Computed values

| Formula | Space group | Functional | Result |
|---|---|---|---|
| 1T-tin(IV) sulfide | - | r2SCAN+rVV10 | exfoliation energy (E_exf) 16.1 meV/Å²; IP of the freestanding monolayer 7.11 eV; areal magnetization of an isolated monolayer 0 μB per nm²; calculated minimum vertical gap of the isolated monolayer minus its band gap 0.26 eV; calculated band gap shift of the free-standing single layer relative to the bulk 0.22 eV |
| F8NbNi | C2/m, No. 12 | r2SCAN+U+rVV10 | exfoliation energy (E_exf) 17.8 meV/Å² |